DFT results

compound & symmetry & system & theory & surface energy per unit area [J m-2] \\
\hline
Zn5SeS4 & I-4m2 & (101) surface & r²SCAN & 0.61 \\
Y5Ge2O12 (310) surface & C2/m & - & r²SCAN & 1.09 \\